First-principles data

formula  method  remark  result
the reaction SiH2CH3* → CH3* + SiH2* on Pt(111)  optB88-vdW//rev-vdW-DF2  the same calculation in rev-vdW-DF2 missed its lab check; the path may rise further; only an estimate, as no saddle converged; further bonds break past the saddle  activation barrier relative to the adsorbed reactant 0.02 eV
reaction WH2Cp2(g) + 10 O2(g) → W(s) + 10 CO2(g) + 6 H2(g)  optB88-vdW//rev-vdW-DF2  this method missed its lab check, putting depositions too far uphill  electronic energy of reaction -41.13 eV; ΔG at 200 °C with each gas at 1 bar -44.38 eV; ΔG at 300 °C with each gas at 1 bar -44.94 eV; ΔG at 400 °C with each gas at 1 bar -45.51 eV